Computed values

| Crystal | Space group | Method | Result | measured |
|---|---|---|---|---|
| monoclinic PdNiSi$_{2}$ | P2$_{1}$/m | DFT (r2SCAN) | shear modulus G 72.7 GPa; elastic modulus 191 GPa; Poisson coefficient 0.32; ρ 6.86 g/cm^3; inverse volume compressibility 172 GPa; universal anisotropy index (5G_V/G$_{R}$ + K$_{V}$/K$_{R}$ − 6) 1.3 | - |
| orthorhombic Ag$_{2}$S | Cmcm | r2SCAN shifted to the HSE06 gap | static refractive index n(0) 2.77; optical dielectric constant 7.65; refractive index at 589 nm 3.11; birefringence Δn at long wavelengths 0.221; optical birefringence at 589 nm 0.401; direct absorption onset at α = 1 μm⁻¹ 2.27 eV | Ag2S (P21/c): refractive index = 3.55 (at 589 nm, only one index listed) |
| monoclinic CoCuNa$_{2}$F$_{6}$ | P2$_{1}$/c | r2SCAN+U | effective mass of electrons at an angle of 10° to the crystallographic c axis 6.2 m_e; electron effective mass along b 6.5 m_e; m$_{n}$* at 10° to the bc-plane normal 11 m_e | - |
| CaGaBi2 | P4/nmm | r2SCAN+rVV10 | Re(ε) at 633 nm -0.70; ε″(633 nm) 37 | - |
| monoclinic MoW$_{2}$AlO$_{8}$ | P2/c | r2SCAN+U | absolute value of the spin moment μ$_{S}$ at the W site (SOC included) 0.37 μB; absolute value of the spin moment μ$_{S}$ at the Mo site (SOC included) 1.66 μB | - |
| tetragonal RhNi$_{3}$Sr$_{2}$As$_{4}$ | P-4m2 | DFT (r2SCAN) | average volume per atom 17.6 Å³/atom | - |
| Cs2CrCl4 | Cmce | hybrid DFT (HSE06) | calculated E$_{gap}$ 3.14 eV | - |
| triclinic C$_{18}$H$_{20}$CuN$_{4}$O$_{6}$ | P-1 | r2SCAN+rVV10 | C44 6.2 GPa; C55 14.5 GPa; C66 8.6 GPa; C14 -4.4 GPa; C15 -7.0 GPa; C16 8.9 GPa | - |
| monoclinic C$_{6}$H$_{2}$O$_{2}$Br$_{4}$ | P2$_{1}$/c | r2SCAN+rVV10 | zz component of the H electric-field-gradient tensor in its principal axis system 3.66 ×10²¹ V/m²; EFG asymmetry (H) 0.15; H quadrupolar coupling constant C$_{Q}$ (absolute value) 0.253 MHz; frequency of the uppermost H NQR line 0.199 MHz; zz component of the O electric-field-gradient tensor in its principal axis system 15.8 ×10²¹ V/m²; EFG asymmetry (O) 0.81 | - |
| orthorhombic Ir$_{4}$Nb$_{3}$Ta | Pmma | DFT (r2SCAN) | average volume of tantalum atoms by Bader partitioning 13.0 Å^3; average volume of niobium atoms by Bader partitioning 12.6 Å^3; average volume of iridium atoms by Bader partitioning 19.0 Å^3 | - |
| Y5Ir3 | P4/ncc | DFT (r2SCAN) | Y 4d PDOS at E$_{F}$ (states/eV/Y atom) 0.70; Ir 5d PDOS at E$_{F}$ (states/eV/Ir atom) 0.18 | - |
| tetragonal BiPd$_{14}$Sb | P4/mmm | DFT (r2SCAN) | smallest palladium–palladium separation d$_{min}$ 2.75 angstrom; minimum palladium–antimony bond distance d$_{min}$ 2.79 angstrom; minimum palladium–bismuth bond distance d$_{min}$ 2.82 angstrom | - |
| C18H20N2O14S2 | P-1 | r2SCAN+rVV10 | energy above the hull (EAH) 184 meV/atom; crystal binding energy relative to isolated atoms 4.86 eV atom⁻¹; ρ 1.73 g/cm^3 | - |
| tetragonal AgVTi | I4/mmm | DFT (r2SCAN) | width of the hyperbolic region 0.00 eV; absorptive part ε$_{2}$ of the interband dielectric function averaged from 800 to 2500 nm 44 | - |
| trigonal Au$_{2}$K$_{6}$Rb$_{2}$O | P-31m | DFT (r2SCAN) | zz component of the Rb electric-field-gradient tensor in its principal axis system 0.63 ×10²¹ V/m²; EFG asymmetry (Rb) 0.00; Rb quadrupolar coupling constant C$_{Q}$ (absolute value) 2.03 MHz; frequency of the uppermost Rb NQR line 1.02 MHz; zz component of the K electric-field-gradient tensor in its principal axis system -3.33 ×10²¹ V/m²; EFG asymmetry (K) 0.08 | - |
| Y2GeCl2 | P-3m1 | r2SCAN+rVV10 | band gap pressure coefficient -65.9 meV/GPa; calculated hydrostatic deformation potential of the gap (dE_g/dlnV) 1.78 eV; calculated slope of the minimum direct gap vs. ln(V/V$_{0}$) 1.41 eV; inverse volume compressibility 27.0 GPa | - |